Calculated properties

## tetragonal mercury(I) bromide (HgBr) in I4/mmm
SevenNet-0+D3(BJ) (machine-learned potential) results
E_form: -0.58 eV atom⁻¹
experiment: formation enthalpy = -204.2 kJ/mol for Hg2Br2 (single crystal, 298 K)

## rhombohedral N₂RuZr in R3̄m, +3% uniaxial strain along [11-20]
PBEsol results
lattice parameter c: 13.16 Å
mass density: 8.729 g/cm³
average nearest-neighbor distance: 2.165 Å
distance from ruthenium to the closest atom in its first coordination shell: 2.142 Å
distance from Ru to its farthest first-shell neighbor: 2.173 Å
average lateral strain: -0.792 %

## tetragonal Ba₂O₈Si₂Zr in P4bm, +3% biaxial strain in the (001) plane
PBE results
computed direct gap E_g,dir: 4.491 eV

## tetragonal AuS₂Sb in P4mm, +2.4% uniaxial strain along [110]
revPBE+D3(BJ) results
lowest ω_opt(Γ) (< 0 if imaginary): 61.37 cm^-1